DFT results

* Ti2NbSn (space group Ama2, No. 40), on the lattice of Ti2VSn: r2SCAN meta-GGA (remark: doubtful) ρ(300 K) 125.8 micro-ohm cm
* Sr2CaSb2 (space group Cmc21): r2SCAN meta-GGA (remark: without LO-TO splitting) highest-frequency Γ mode without LO–TO splitting 223 cm^-1